Computed values

compound, symmetry, method, ρ [g/cc], energy relative to competing phases [meV/atom]
NO3Br, P21, r²SCAN+D4, 2.85, 56